DFT results

At the DFT-r2SCAN level, an Au-for-Al substitution in TiAlN2 (space group I41/amd, No. 141) (alloy with ordered site occupancies) (remark: not checked against measurements) shows a dissolution energy of Au with elemental bulk Au and Al as reference states of 7.13 eV.
At the ωB97X-D3(BJ) level, gaseous BCl(NMe3) (name: chloro(trimethylamine)boron) shows a B–Cl distance of 1.823 Å, a B–N distance of 1.719 Å and a θ_Cl-B-N of 103 °.
At the LAK on r2SCAN geometries level, an O atom (bonded to 1 In, 2 Ga and 1 Zn; 3.03 Å from the defect) at interstitial H (charge +1; as a hydroxyl; nearest metals Zn at 2.5 Å, Zn at 2.5 Å, In at 2.5 Å, Ga at 2.8 Å and Ga at 2.8 Å) in amorphous mixed oxide of indium, gallium and zinc in the atomic proportions 4:2:3 (remark: such values missed their lab check; a learned potential made the glass) shows a nuclear quadrupole coupling constant C_Q of ¹⁷O of 2.53 MHz.
At the r2SCAN + Boltzmann transport with a constant mean free path level, Os (osmium) (space group P63/mmc, No. 194) (r2SCAN-optimized geometry) (remark: not checked against measurements) shows a three-axis-averaged transverse orbital Δρ/ρ(0) at Bℓ = 100 T nm (ℓ the mean free path) of 0.30 %, a three-axis-averaged transverse orbital Δρ/ρ(0) at Bℓ = 1000 T nm (ℓ the mean free path) of 12 %, a longitudinal Lorentz-force magnetoresistance Δρ/ρ_0 (three-axis mean, B × mean free path = 100 T nm) of 0.075 % and a longitudinal Lorentz-force magnetoresistance Δρ/ρ_0 (three-axis mean, B × mean free path = 1000 T nm) of 2.5 %.
At the RPBE level, Al substituting for Rh at the Σ5 (310)[001] symmetric tilt grain boundary in CsCl-type RhAl (one antisite atom per 0.84 nm²) (remark: not checked against measurements) shows a solute segregation energy to the energetically preferred site from a substitutional site in bulk RhAl (negative if bound) of -1.88 eV.
At the DFT (LDA) level, AlN (wurtzite), Sr content 4.17% and Sn content 4.17% of cation sites (unstressed, disorder represented by a single Al44Sr2Sn2N48 quasirandom cell) (remark: not checked against measurements) shows an a-axis lattice parameter of 3.137 Å and a c lattice parameter of 5.014 Å.
According to DFT-r2SCAN, a Zn atom (bonded to 4 O; 2.71 Å from the defect) at interstitial H (charge +1; as a hydroxyl; nearest metals In at 2.4 Å, In at 2.6 Å, In at 2.7 Å, Zn at 2.7 Å and In at 3.1 Å) in amorphous mixed oxide of indium, gallium and zinc in the atomic proportions 4:1:1 (remark: not checked against measurements; a learned potential made the glass; without the cell's charged background, about 0.2 eV higher per unit of positive charge; with the core hole its sign may differ) has an initial-state chemical shift of the Zn 1s binding energy from its mean in the defect-free film of 0.07 eV and a Zn 1s binding energy shift in the initial-state approximation, relative to the same atom without the defect of 0.10 eV.
According to r2SCAN molecular dynamics, one impact of a neutral 50 eV Ar atom on restructured amorphous Si3N4 with fluorine and NH (incident along the normal, on a line that passes 1.77 Å from H 0.7 Å above the top and 1.30 Å from N at the top, slab at 0 K) (remark: the total energy wasn't well conserved; one trajectory, not a mean; a learned potential made the glass) has a max. recoil KE of any Si slab atom of 8.13 eV, a max. recoil KE of any N slab atom of 6.19 eV, a max. recoil KE of any F slab atom of 0.79 eV and a max. recoil KE of any H slab atom of 2.02 eV.
At the HSE06 on r2SCAN geometries level, an O atom (bonded to 4 In; to 3 In without the defect; 3.96 Å from the defect) at an O vacancy (charge +2; the missing O was bonded to 2 In and 1 Zn; nearest metals Zn at 2.2 Å, In at 2.3 Å, In at 2.7 Å, Zn at 3.2 Å and In at 3.3 Å) in amorphous In-Ga-Zn oxide (In:Ga:Zn = 5:1:3) (remark: such values missed their lab check; a learned potential made the glass) shows a nuclear quadrupole coupling constant C_Q of ¹⁷O of 2.02 MHz.
At the HSE06 (partly with r2SCAN force constants) + T-matrix and Boltzmann transport level, an As-for-Al substitution in zinc-blende aluminum antimonide (defect conc. 1E20/cm³, charge 0) (remark: the same calculation in r2SCAN missed its lab check; from a small supercell, whose images affect the defect strongly) shows a lattice thermal conductivity at room temperature with defect scattering from the mass difference only of 50.1 W m⁻¹ K⁻¹ and a lattice thermal conductivity κ_L at room temperature including only the force-constant perturbation of the defect of 21.5 W m⁻¹ K⁻¹.
At the RPBE + a Boltzmann size-effect model level, ordered PtCd0.5Zn0.5 (space group P4/mmm, No. 123) (orientation-averaged, single crystal, diffuse surface scattering (p = 0)) (remark: not checked against measurements; its bulk resistivity comes from a calculation that missed its lab check) shows a thin-film resistivity at 295 K and 5 nm thickness of 14.6 μΩ-cm, a thin-film resistivity at 295 K and 10 nm thickness of 9.83 μΩ-cm, a thin-film resistivity at 295 K and 20 nm thickness of 7.15 μΩ-cm and a thin-film resistivity at 295 K and 50 nm thickness of 5.35 μΩ-cm.
According to r2SCAN+rVV10, the reaction SnCl4(g) + H* → SnCl3* + HCl(g) (exchange with a surface group; the two bonds swap partners) at a surface Ge atom on H-covered Ge(110) (1.36 nm² cell) has a new Sn-Ge bond length in the product of 2.65 Å.
At the HSE06 ΔSCF on r2SCAN+rVV10 geometries level, a C atom (bonded to 3 H and Al; one of 2 alike) of intact adsorbed AlMe2(OiPr) on a-InGaZnO4 functionalized with OH at 6.9 groups/nm² (coverage 0.86 × 10¹⁴ cm⁻²) (remark: not checked against measurements; one small patch, and a learned potential made the glass; the surface is metastable, as it has a lower form; a bond of the surface opens) shows a C 1s binding energy shift relative to C bonded to 3 H and Al in gas-phase AlMe2(OiPr) of -1.46 eV.
According to ωB97M-V/SMD//B3LYP-D4, aqueous Ge-O scission with HF2⁻ as the etching species (Ge(OH)3-OGeH3 cluster for GeO2) (plus 3 explicit H2O, etchant conc. 1 M, proceeding associatively) (remark: this method missed its lab check) has an E_elec(RC) rel. to isolated reactants of -59.4 kJ mol⁻¹, a ΔE‡_el (separated reactants → TS1, Ge-F bond formation) of -39.3 kJ mol⁻¹, an electronic energy of intermediate 1 (adduct) referenced to the infinitely separated reactants of -62.2 kJ mol⁻¹, an electronic energy of the hydrogen-transfer transition state (TS2) referenced to the infinitely separated reactants of -51.5 kJ mol⁻¹, an electronic energy of the adduct intermediate IM2 with respect to the separated reactants of -69.4 kJ mol⁻¹ and an electronic energy of the third transition state (Ge–O bond breaking) with respect to the separated reactants of -51.6 kJ mol⁻¹.
At the DFT-r2SCAN level, Ta-site Ru in amorphous Ru37Ta37N26 (site-averaged) (remark: a learned potential made the glass) shows a QTAIM charge of Ru of 0.27 e, a volume of the Bader basin of Ru of 15.9 Å3, a μ(Ru) of 0.0 μ_B and a nearest-neighbour distance from Ru of 2.04 Å.
According to DFT-HSE06, a Sn-for-Hf substitution in zircon-type hafnium silicate (lowest formation energy configuration for each q) (remark: the supercell may bias an open shell's anisotropy; not checked against measurements) has a lowest eigenvalue of the elastic dipole tensor in charge state +1, with the Fermi level at the VBM (positive for lattice expansion) of -2.5 eV, a middle of the three eigenvalues of the elastic dipole P, charge state q = +1, Fermi level pinned at the VBM, P > 0 for expansion of -0.4 eV and a P_1 in the +1 charge state for E_F = E_v (elastic dipole principal values ordered P_1 ≥ P_2 ≥ P_3, positive for dilatation of the crystal) of 4.3 eV.
According to r2SCAN+rVV10, N2O adsorbed on amorphous Al2O3 with 7.2 OH per nm² (coverage 0.90 per nm², intact) (remark: one small patch, and a learned potential made the glass; the surface is metastable, as it has a lower form) has a min. d(H···N), H-bond with surface O-H as the donor of 2.22 Å, a largest change in N–N bond distance upon adsorption of -0.003 Å and a largest adsorption-induced change in N-O bond length of -0.001 Å.
At the r2SCAN+rVV10//rev-vdW-DF2 level, SiHF3* → SiF3* + H* on the Ni/Si-terminated NiSi(010) surface (lattice parameters b < a < c) (remark: the same calculation in rev-vdW-DF2 missed its lab check) shows an E_a from the adsorbed reactant of 0.03 eV and an E_TS − E(gas-phase reactant) of -0.56 eV.
According to TASK, near-interfacial V_O in an amorphous HfO2/In3GaZn2O8 bilayer, both layers amorphous (0.1 Å into the a-HfO2 from interface 1) (remark: one site in one model; one charge is only metastable; a lower structure may be missing; the same calculation in HSE06 missed its lab check) has a +2/0 CTL referenced to the VBM of amorphous In3GaZn2O8 of 2.73 eV.
At the r2SCAN+rVV10 level, the reaction C4H10O3P* → C4H9* + HO3P* at a full inhibitor layer of butylphosphonic acid (bound by BuPO3H2 → PC4H10O3* + H*; 3.8 per nm²) on bare C54-phase TiSi2(001) (slab cell with a surface area of 1.57 nm²) (remark: the slab has a lower form) shows a d_TS(P–C) of the bond cleaved in the reaction of 2.28 Å and a lower bound on the imaginary frequency along the reaction coordinate at the transition state of 242 cm^-1.
At the r2SCAN+rVV10 level, the reaction [C2H5O]* + Hf(NMe2)4 → NMe2* + [C2H5O]Hf(NMe2)3 (Hf(NMe2)4 = tetrakis(dimethylamido)hafnium) at a full inhibitor layer of ethanol (bound by EtOH → C2H5O* + ½ H2; 4.7 per nm²), less one molecule per cell, on bare Cu(111) (1.48 nm² cell) (remark: not checked against measurements) shows an E(separated products) − E(separated reactants) of -0.23 eV.
At the DD-RSH-CAM level, a Cu-for-Zr substitution in tetragonal zirconia (remark: this charge state isn't settled) shows a Cu–O nearest-neighbour bond length for charge -3 of 2.21 Å and a magnitude of the Cu displacement from its lattice site for defect charge -3 of 0.00 Å.
According to r2SCAN+rVV10, a C atom (bonded to 2 H, O and C) of intact adsorbed EtOH on clean GaN(10-10) (coverage 1.01 × 10¹⁴ cm⁻²) (remark: at best metastable, as a reacted form is lower) has a smallest bonded C–H distance of 1.09 Å, a longest C–H bond of 1.10 Å, a length of the C–O bond of 1.44 Å, a length of the C–C bond of 1.51 Å and a z coordinate relative to the highest non-hydrogen atom of the slab without adsorbate of 2.5 Å.
At the DFT-HSE06 level, Au on Al's site in wurtzite AlN (space group P63mc) (in its lowest form at each charge) (remark: not checked against measurements) shows a hydrostatic strain-induced shift in formation energy for charge state q = 0 at ΔV/V = -1.5% of 182 meV, a hydrostatic strain-induced shift in formation energy for charge state q = 0 at ΔV/V = +1.5% of -178 meV, an E_form(ε_biax = +2%) − E_form(ε_biax = 0), (001) plane, q = 0 of -386 meV, an E_form(ε = -1%) − E_form(ε = 0), uniaxial σ ∥ [100], q = 0, lowest-energy orientation of 32 meV and an E_form(ε = +1%) − E_form(ε = 0), uniaxial σ ∥ [100], q = 0, lowest-energy orientation of -118 meV.
At the scalar-relativistic MP2 level, a two-atom system of uncharged Mg and Pd in free space (lowest state found, E(AB) − E(A) − E(B)) (remark: not checked against measurements) shows an interaction energy at a separation of 1.2 Å of 36.80 eV, an interaction energy at a separation of 1.3 Å of 22.66 eV, an interaction energy at a separation of 1.4 Å of 13.83 eV, an interaction energy at a separation of 1.5 Å of 8.202 eV, an interaction energy at a separation of 1.6 Å of 4.569 eV and an interaction energy at a separation of 1.8 Å of 0.675 eV.
At the rev-vdW-DF2 level, CH2CHCHC(a) → CHCHCHC(a) + H(a) on Al3Sc(111)-Al/Sc shows a r(C···H) of the scissile bond in the transition structure of 1.61 Å, a magnitude of the imaginary vibrational wavenumber at the saddle point, slab kept rigid of 754 cm^-1, a q_Bader(ads) at the TS of -2.90 e and a ZPVE correction to the forward barrier height of -0.14 eV.
According to LAK + defect scattering theory, a vacant Al site in Al6Re (space group Cmcm, No. 63) (Al site, Wyckoff position 8g) (remark: not checked against measurements; only the initial slope, as a whole at.% may add far less; may not be converged with the cell's size) has a Tr(Δρ_0)/(3c) (c → 0) of 47.4 μΩ cm per at.%.
At the r2SCAN on r2SCAN+rVV10 geometries level, a surface O atom (bonded to 3 Ti, and to Mo of the adsorbate; 0.1 Å above the adsorbate-free surface's top heavy atom) beside reacted Mo(NMe2)4 (turned into C8H27MoN4 (with H3 from the slab, on O)) on TiN(111) covered by 2/3 ML O + 1/3 ML OH, both on the N sites that continue the bulk lattice (coverage 1.08 × 10¹⁴ cm⁻²) (remark: an idealized termination; other products may be lower) shows a net Bader charge of the oxygen atom in the ground state of -1.32 e and a final-state partial charge on O from Bader analysis, including the charge of the core hole of -0.86 e.
At the r2SCAN-D4//ωB97X-D3(BJ) level, gaseous Ti(NMe2)(OH)2 (name: (dimethylamido)dihydroxotitanium) (remark: not checked against measurements) shows an IE_v of 6.47 eV and an adiabatic IP of 6.35 eV.
At the RPBE level, a lone molybdenum adatom on a pseudomorphic Cu monolayer film on Co(0001) (remark: not checked against measurements; the added element's arrangement is assumed) shows a hopping barrier along the easiest diffusion direction of 0.017 eV.
According to HSE06-D3//r2SCAN+rVV10, BuSH adsorbed on hydroxylated anatase TiO2(001), with 4.7 terminal OH per nm² (coverage 0.78 × 10¹⁴ cm⁻², molecular state) (remark: not checked against measurements; the real surface's reconstruction is left out) has an E_ads (negative for stable adsorption) of -0.90 eV.
At the ωB97M-V//ωB97X-D3(BJ) level, Ir⁻ formation from gas-phase IrH⁻ by hydrogen atom loss (remark: not checked against measurements; includes a large, rough spin-orbit shift) shows a ΔE_diss(0 K) of 2.77 eV.